Computed values

We ran vdW-DF-cx on ZrIBr2 [Ama2] and found that its calculated VBM–CBM gap is 0.00 eV.
We ran DFT (r2SCAN) on ordered PtSi0.5Ge1.5 [Pm] and found that its density is 10.20 g/cm3, its mean NN distance is 2.448 angstrom, its cell parameter a is 5.732 angstrom, its cell parameter along the b axis is 2.920 angstrom, its lattice parameter c is 6.185 angstrom and its β angle of the conventional unit cell is 90.93 degrees.
We ran rVV10 on NaSnGaF6 [P3] (on the lattice of InSnGaF6) and found that its lowest optical phonon frequency at Γ (imaginary shown as negative) is 81.31 1/cm.
We ran DFT (r2SCAN) on ordered AlAs0.4Sb0.6 [Imm2] and found that its hole effective mass (harmonic mean over directions) is 0.330 m0.
When RhRu7 [Fmm2] is calculated with DFT (r2SCAN), the average DOS within approximately ±0.2 eV of the Fermi level is 0.792 states/eV per atom.
We ran r2SCAN+D3(BJ)-ATM on Rh2PdZn3 [P4/mmm] and found that its atomic volume is 13.4 Å³/atom.
We ran HSE06+BSE on MoZnO4 [C2/c] and found that its lowest direct exciton binding energy is 0.836 eV, its lowest bright exciton energy is 3.690 eV and its RI at 589 nm (incl. excitons) is 2.280.
Measurements on WBaO4 (I41/a) find a formation enthalpy of -402 kcal/mol (298 K). When WBaO4 [I4_1/amd] is calculated with LAK (remark: doubtful: it includes the strain energy of another functional's geometry), the enthalpy of formation is -2.92 eV/atom.
When VZrC [P2_1/m] (on the lattice of NbVC) is calculated with GAM, the calculated VBM–CBM gap is 0.00 eV.
We ran DFT-PBEsol on Cu2B2STe3 [C2] and found that its hole effective mass (harmonic mean over directions) is 0.215 m0, its polycrystalline shear modulus in the Voigt-Reuss-Hill approximation is 46.97 GPa, its Hill Young's modulus EH is 119.6 GPa, its maximum phonon frequency at Γ (simulation cell) is 595.8 1/cm, its Hill-averaged Poisson ratio is 0.274 and its vL (polycrystal) is 4.949 km/s.
We ran DFT-PBEsol on AlNi2Ca [R-3m] (remark: without LO-TO splitting) and found that its maximum zone-center phonon frequency (no LO-TO splitting) is 375 1/cm.
We ran DFT (r2SCAN) on NbHfC2 [R-3m] (+3% biaxial strain in the (11-20) plane, other dimensions held) and found that its bulk resistivity at room temperature is 35.0 micro-ohm cm.
We ran MS-PBEl on In3Au2 [P-3m1] and found that its atomic volume is 22.9 Å³/atom.
We ran r2SCAN+rVV10 on CaCoRuGe2 [I-4m2] and found that its average DOS within approximately ±0.2 eV of the Fermi level is 0.550 states/eV per atom.
We ran DFT (r2SCAN) on TiZrSi [I4/mmm] (+1.2% biaxial strain in the (001) plane) and found that its lowest optical phonon frequency at Γ (imaginary shown as negative) is 138.8 1/cm.
We ran PET-OMat-S (machine-learned potential) on LaPdGe2Sn [I4mm] and found that its B0 is 78 GPa.